Computed values

Q: What does r2SCAN give for Pt2ZnAl3 [Pmc21]?
A: The real part ε1 of the complex permittivity for 633 nm light is 3.6 and the dielectric loss factor ε″ at 633 nm wavelength is 15.

Task: estimate the r2SCAN result for YPdAg2 [I4/mmm].
Answer: real part ε1 of the complex permittivity for 633 nm light -0.27 and dielectric loss factor ε″ at 633 nm wavelength 16